intermetallic Sc8Co2Bi in C2/m | r2SCAN | number of 3d electrons per scandium atom in filled states 1.9 | Sc 3d-band center vs. EF (occupied states) -1.42 eV | number of 3d electrons per cobalt atom in filled states 7.9 | Co 3d-band center vs. EF (occupied states) -2.03 eV | number of 6s electrons per bismuth atom in filled states 1.7 | Bi 6s-band center vs. EF (occupied states) -11.69 eV
gadolinium antimonide GdSb2 in Cmce | r2SCAN+rVV10 | number of 5d electrons per gadolinium atom in filled states 2.2 | Gd 5d-band center vs. EF (occupied states) -2.46 eV | number of 4f electrons per gadolinium atom in filled states 7.1 | Gd 4f-band center vs. EF (occupied states) -5.35 eV | number of 5s electrons per antimony atom in filled states 1.6 | Sb 5s-band center vs. EF (occupied states) -9.13 eV
intermetallic Hf3NiCu2Zn3 in P-62m | r2SCAN | number of 3d electrons per zinc atom in filled states 9.9 | Zn 3d-band center vs. EF (occupied states) -7.20 eV
CuAu-ordered InAlAs2 in P-4m2 | r2SCAN+rVV10 | number of 5s electrons per indium atom in filled states 1.0 | band center ε_5s − E_VBM of occupied In states -5.81 eV | number of 5p electrons per indium atom in filled states 1.7 | number of 3p electrons per aluminum atom in filled states 1.7 | number of 4s electrons per arsenic atom in filled states 1.5 | band center ε_4s − E_VBM of occupied As states -10.75 eV
PuMn2Si2 in I4/mmm | r2SCAN | number of 3p electrons per silicon atom in filled states 3.0 | Si 3p-band center vs. EF (occupied states) -3.25 eV
intermetallic CaMg3Ga4 in P4/mmm | r2SCAN | number of 4s electrons per gallium atom in filled states 1.6 | Ga 4s-band center vs. EF (occupied states) -5.92 eV | number of 4p electrons per gallium atom in filled states 2.7 | Ga 4p-band center vs. EF (occupied states) -2.63 eV
rubidium gold fluoride Rb5AuF8 in I-4 | r2SCAN | number of 4p electrons per rubidium atom in filled states 6.0 | band center ε_4p − E_VBM of occupied Rb states -7.69 eV | number of 5d electrons per gold atom in filled states 8.6 | band center ε_5d − E_VBM of occupied Au states -3.54 eV | number of 2p electrons per fluorine atom in filled states 5.7 | band center ε_2p − E_VBM of occupied F states -1.58 eV
Fe5Ge3O12 in Fdd2 | r2SCAN+U | number of 2p electrons per oxygen atom in filled states 5.1 | band center ε_2p − E_VBM of occupied O states -4.49 eV
Co6ZnAs4 in P-6m2 | r2SCAN | number of 4p electrons per arsenic atom in filled states 3.8 | As 4p-band center vs. EF (occupied states) -5.13 eV
Ga3Cm(BO3)4 in R32 | r2SCAN | Cm 5f electron count per atom (filled states) 7.1 | occupied Cm 5f band center relative to the VBM -0.63 eV | number of 2p electrons per boron atom in filled states 1.0 | band center ε_2p − E_VBM of occupied B states -4.78 eV | number of 2p electrons per oxygen atom in filled states 4.9 | band center ε_2p − E_VBM of occupied O states -3.14 eV
RhGeO4 in Cmmm | r2SCAN | number of 4d electrons per rhodium atom in filled states 7.0 | Rh 4d-band center vs. EF (occupied states) -3.30 eV | number of 4s electrons per germanium atom in filled states 0.6 | Ge 4s-band center vs. EF (occupied states) -9.00 eV | number of 4p electrons per germanium atom in filled states 0.9 | Ge 4p-band center vs. EF (occupied states) -5.99 eV
Sc2SbTe in P6_3/mmc | r2SCAN+rVV10 | number of 5s electrons per tellurium atom in filled states 1.7 | Te 5s-band center vs. EF (occupied states) -12.42 eV | number of 5p electrons per tellurium atom in filled states 4.6 | Te 5p-band center vs. EF (occupied states) -4.08 eV
intermetallic La2AgIn in Pmm2 | r2SCAN | number of 5s electrons per indium atom in filled states 1.2 | In 5s-band center vs. EF (occupied states) -5.49 eV | number of 5p electrons per indium atom in filled states 2.2 | In 5p-band center vs. EF (occupied states) -1.52 eV
calcium silver gold nitride Ca4AgAuN in Cmcm | r2SCAN | number of 4d electrons per silver atom in filled states 9.9 | Ag 4d-band center vs. EF (occupied states) -4.94 eV | number of 5d electrons per gold atom in filled states 9.9 | Au 5d-band center vs. EF (occupied states) -4.49 eV | number of 2p electrons per nitrogen atom in filled states 4.9 | N 2p-band center vs. EF (occupied states) -2.11 eV
Cu3Ag in P-1 | r2SCAN | number of 3d electrons per copper atom in filled states 9.8 | Cu 3d-band center vs. EF (occupied states) -2.79 eV | number of 4d electrons per silver atom in filled states 9.8 | Ag 4d-band center vs. EF (occupied states) -5.38 eV
intermetallic V4CrFe in P4/mmm | r2SCAN | number of 3d electrons per vanadium atom in filled states 4.0 | V 3d-band center vs. EF (occupied states) -1.70 eV | number of 3d electrons per chromium atom in filled states 5.3 | Cr 3d-band center vs. EF (occupied states) -1.64 eV | number of 3d electrons per iron atom in filled states 6.8 | Fe 3d-band center vs. EF (occupied states) -2.58 eV
MgAg4Al in Amm2 | r2SCAN | number of 4d electrons per silver atom in filled states 9.8 | Ag 4d-band center vs. EF (occupied states) -5.34 eV | number of 3p electrons per aluminum atom in filled states 2.8 | Al 3p-band center vs. EF (occupied states) -3.41 eV
intermetallic FePd2Pt8 in C2/m | r2SCAN | number of 3d electrons per iron atom in filled states 6.3 | Fe 3d-band center vs. EF (occupied states) -4.09 eV | number of 4d electrons per palladium atom in filled states 9.2 | Pd 4d-band center vs. EF (occupied states) -2.79 eV | number of 5d electrons per platinum atom in filled states 8.9 | Pt 5d-band center vs. EF (occupied states) -3.42 eV
C17H18BrO2P in P-1 | r2SCAN+rVV10 | number of 2p electrons per oxygen atom in filled states 4.9 | band center ε_2p − E_VBM of occupied O states -2.50 eV | number of 4p electrons per bromine atom in filled states 5.0 | band center ε_4p − E_VBM of occupied Br states -1.96 eV
copper zinc telluride CuZnTe2 in R3m | r2SCAN+rVV10 | number of 5p electrons per tellurium atom in filled states 4.8 | Te 5p-band center vs. EF (occupied states) -2.55 eV
intermetallic Ir3Zn2Ga in Cmmm | r2SCAN | number of 4p electrons per gallium atom in filled states 2.4 | Ga 4p-band center vs. EF (occupied states) -4.62 eV
ordered Sn0.5Si0.5F3 in C2/c | r2SCAN | number of 5s electrons per tin atom in filled states 1.9 | band center ε_5s − E_VBM of occupied Sn states -2.30 eV | number of 5p electrons per tin atom in filled states 0.7 | band center ε_5p − E_VBM of occupied Sn states -4.03 eV | number of 3p electrons per silicon atom in filled states 0.7 | band center ε_3p − E_VBM of occupied Si states -5.75 eV
intermetallic LaGa4Al2 in Immm | r2SCAN | number of 5d electrons per lanthanum atom in filled states 2.3 | La 5d-band center vs. EF (occupied states) -2.59 eV | number of 4f electrons per lanthanum atom in filled states 0.2 | La 4f-band center vs. EF (occupied states) -2.05 eV | number of 4s electrons per gallium atom in filled states 1.0 | Ga 4s-band center vs. EF (occupied states) -7.12 eV
samarium gallium antimonide SmGaSb2 in C222_1 | r2SCAN+rVV10 | number of 5d electrons per samarium atom in filled states 2.2 | Sm 5d-band center vs. EF (occupied states) -2.41 eV | number of 4s electrons per gallium atom in filled states 1.1 | Ga 4s-band center vs. EF (occupied states) -6.12 eV | number of 4p electrons per gallium atom in filled states 2.0 | number of 5s electrons per antimony atom in filled states 1.6